Simulation summary

Ni6BC2 in P-62m by MACE-MPA-0 (machine-learned potential) -> volume 8.6 Å³/atom
CdSn4S3Te2 in R3m by GGA-PBE -> hole mass (harmonic mean over directions) 0.344 m_e
monoclinic sodium nickel oxide by MACE-MPA-0 (machine-learned potential) (remark: not the ground state) -> highest zone-centre vibration of the computed cell 486.2 cm⁻¹
WHfLi2O6 in C2, uniaxially strained by +1.6% along [001] by GGA-PBE -> lattice constant a 5.125 Å, lattice constant b 9.788 Å, lattice constant c 5.212 Å, density 6.114 g/cm³, mean distance to the nearest neighbour 1.980 Å, shortest distance from O to its first shell of neighbours 1.917 Å
Ga3In2P4As in Imm2, -1.6% (010) biaxial strain by GGA-PBE -> hole mass (harmonic mean over directions) 0.141 m_e, energy relative to the unstrained cell 5.617 meV/atom, mean in-plane stress, positive in tension -2.342 GPa
BiFeSrBaO6 in F-43m, at p = 8 GPa by GGA-PBE (remark: not the ground state) -> computed band gap 0.00 eV
TiHfAl4O10 in Amm2, -2.4% (001) biaxial strain by r²SCAN -> mean electron effective mass 4.65 m_e
Al2Ga6P7As in P3m1, +1.5% (0001) biaxial strain by HSE06@PBE -> computed band gap 1.86 eV
Al3GaS6 in R3 by HSE06+D3(BJ) -> computed smallest direct gap 3.109 eV
MoVTi2N2 in Imm2, +2% strain along [010], no Poisson relaxation by PET-OMat-S (machine-learned potential) -> energy relative to the unstrained cell 5.423 meV/atom, uniaxial stress, positive in tension 6.864 GPa
Ga2Hg2Se3Te in P3m1 by PBE+D3(BJ) -> density of states within about 0.2 eV of the Fermi level 0.522 states/eV per atom
Cd2Mg2SSeTe2 in Pmm2, -1% (001) biaxial strain by rSCAN -> computed band gap 1.55 eV
In2Bi2Se3TeS2, sheet by GGA-PBEsol (remark: doubtful) -> ionization energy 6.00 eV
Ga2Cu9Au in P3m1, -0.8% (0001) biaxial strain by PET-OMAD-S (machine-learned potential) -> energy relative to the unstrained cell 1.216 meV/atom, mean in-plane stress, positive in tension -1.931 GPa
strontium nitride bromide in R-3m, keeping the Ba2NBr lattice by GGA-PBEsol -> mean distance to the nearest neighbour 2.926 Å, mean distance from the Sr site to its 3 nearest neighbours 2.736 Å
ZnMg6O7 in C2/m, -1% (100) biaxial strain by rigid-ion Morse (force field) -> energy relative to the unstrained cell 2.086 meV/atom, mean in-plane stress, positive in tension -3.605 GPa
GaInSc3N5 in Cm, -1.2% (001) biaxial strain by GGA-PBEsol -> energy relative to the unstrained cell 4.207 meV/atom, mean in-plane stress, positive in tension -4.970 GPa
AlCsSTe in Pmm2 by TPSS (remark: doubtful: it includes the strain energy of another functional's geometry) -> formation energy -0.85 eV/atom
MoSeTe, sheet by HSE06@PBE -> computed smallest direct gap 1.635 eV
GaAl5As6 in Cm, +2% uniaxial strain along [100] by GGA-PBE -> longest distance from Ga to its first shell of neighbours 2.522 Å, mean transverse strain -0.500 %
GaTaC2 in P63mc by PET-OMAD-S (machine-learned potential) (remark: without LO-TO splitting) -> highest zone-center phonon frequency 806 cm-1
MgAl2O4 in Imma, -1.2% biaxial strain in the (010) plane by GGA-PBE -> lattice constant a 5.640 Å, lattice constant b 5.817 Å, lattice constant c 8.024 Å, density 3.589 g/cm³, mean distance to the nearest neighbour 1.849 Å, shortest distance from O to its first shell of neighbours 1.790 Å; vs lab value: unstrained MgAl2O4 (spinel, Fd-3m): density 3.58 g/cm³ (transparent ceramic)
PdMnSb in I-4m2 by SCAN (remark: not the ground state) -> net magnetic moment 0.00 μB/atom; vs lab value: PdMnSb (C1b, F-43m): saturation moment per atom 1.32 μB
rutile SnO2 in P42/mnm by HSE06@PBE -> computed smallest direct gap 2.726 eV; vs lab value: band gap 3.6 eV (n-type)